hexagonal SrNiO3 in P63/mmc by GGA-PBEsol -> formation energy -1.76 eV/atom
In2RhMg(001) surface in Cmcm, No. 63, 12.6-Å-thick slab by HSE (remark: doubtful: it includes the strain energy of another functional's geometry) -> surface energy 1.04 J/m2